Computed values

1. Al₂Cd₂Se₃Te₂ [P-3m1], +3% equibiaxial strain in (0001): r²SCAN+D4 theoretical smallest valence-to-conduction band gap at the same k-point 1.499 eV
2. BaGe₃O₄ [P-62c], +1.6% equibiaxial strain in (10-10): B3LYP theoretical smallest valence-to-conduction band gap at the same k-point 3.732 eV